InGaSe₃ (Cc), neutral antisite gallium on the indium sublattice, vs. pure elements, 30 atoms/cell | r2SCAN+D4 | E_f 0.0 eV
MgZrRhIn (F4̄3m), neutral antisite magnesium on the zirconium sublattice, vs. pure elements, 32 atoms/cell | PBEsol (remark: doubtful) | E_f 1.5 eV
Y₂RuCoSi₂ (P4̄m2), neutral yttrium-site vacancy, vs. pure elements, 24 atoms/cell | PBEsol | E_f 3.6 eV
Hf₃B₂Bi (P6₃/mmc), neutral hafnium self-interstitial, vs. pure elements, 36 atoms/cell | r2SCAN | E_f 5.3 eV